{"compound": "Hf₃Co₃GeSi₂", "space_group": "P6̄", "system": "[112̄0], [0001] shear strain component = +6.75%", "method": "PBEsol", "near-Fermi-level density of states (DOS, window half-width ≈ 0.2 eV) [states/eV per atom]": 0.676, "largest on-site spin moment [μ_B]": 0.000, "E(ε) − E(0) [meV per atom]": 26.75, "shear stress component [GPa]": 8.894}
{"compound": "hcp hafnium", "space_group": "P6₃/mmc", "method": "MS2", "near-Fermi-level density of states (DOS, window half-width ≈ 0.2 eV) [states/eV per atom]": 0.735, "average Fermi velocity [10⁵ m/s]": 3.859}
{"compound": "Ba₂Fe₂OS₂F₂", "space_group": "I4/mmm", "method": "PBEsol", "near-Fermi-level density of states (DOS, window half-width ≈ 0.2 eV) [states/eV per atom]": 0.452, "largest on-site spin moment [μ_B]": 3.295}
{"compound": "FeB-type titanium monosilicide", "system": "[010] axis strained uniaxially by +2%", "method": "LDA", "near-Fermi-level density of states (DOS, window half-width ≈ 0.2 eV) [states/eV per atom]": 0.282, "E(ε) − E(0) [meV per atom]": 3.620, "tension-positive uniaxial stress [GPa]": 4.544}
{"compound": "PdPtSbBi", "space_group": "P3m1", "system": "+5.4% shear strain between [11-20] and [0001]", "method": "PW91", "near-Fermi-level density of states (DOS, window half-width ≈ 0.2 eV) [states/eV per atom]": 0.551, "average Fermi velocity [10⁵ m/s]": 6.952}
{"compound": "In₂CTe", "space_group": "R3̄m", "system": "at p = 1 GPa", "method": "RPBE", "near-Fermi-level density of states (DOS, window half-width ≈ 0.2 eV) [states/eV per atom]": 0.324, "average Fermi velocity [10⁵ m/s]": 8.137}
{"compound": "TaRu3", "space_group": "Pm-3m", "system": "on the lattice of TaCo3", "method": "r2SCAN", "near-Fermi-level density of states (DOS, window half-width ≈ 0.2 eV) [states/eV per atom]": 0.762, "average Fermi velocity [10⁵ m/s]": 6.796}
{"compound": "LiCoGa₂", "space_group": "Fm3̄m", "method": "PBEsol", "near-Fermi-level density of states (DOS, window half-width ≈ 0.2 eV) [states/eV per atom]": 0.531, "average Fermi velocity [10⁵ m/s]": 5.640, "arithmetic mean of the Voigt and Reuss shear moduli [GPa]": 59.07, "E_VRH [GPa]": 152.2, "elastic stiffness c11 [GPa]": 154.8, "elastic stiffness c12 [GPa]": 102.1}
{"compound": "Pt₂Sn", "space_group": "P6₃/mmc", "system": "at p = 10 GPa", "method": "PBEsol", "near-Fermi-level density of states (DOS, window half-width ≈ 0.2 eV) [states/eV per atom]": 0.407}
{"compound": "phosphorus", "space_group": "Cmce", "system": "at p = 1 GPa", "method": "PBE+D3(BJ)", "near-Fermi-level density of states (DOS, window half-width ≈ 0.2 eV) [states/eV per atom]": 0.076}
{"compound": "Cr₃Fe₃GaBi", "space_group": "Pm", "method": "PBEsol", "near-Fermi-level density of states (DOS, window half-width ≈ 0.2 eV) [states/eV per atom]": 0.888, "near-EF spin polarization [%]": 26.85, "largest on-site spin moment [μ_B]": 1.989}
{"compound": "VSeClBr", "space_group": "Imm2", "system": "at the lattice parameters of VSClBr", "method": "PBE+D3(BJ)", "near-Fermi-level density of states (DOS, window half-width ≈ 0.2 eV) [states/eV per atom]": 0.633, "average Fermi velocity [10⁵ m/s]": 1.534, "near-EF spin polarization [%]": 93.03, "largest on-site spin moment [μ_B]": 1.252}